Simulation summary

With r²SCAN, we obtain for alpha-Y2TiO5 an optical dielectric constant of 4.13, a lowest optical phonon frequency at Γ of 87 cm^-1 and a highest zone-centre vibrational frequency including the LO shift of 884 cm^-1.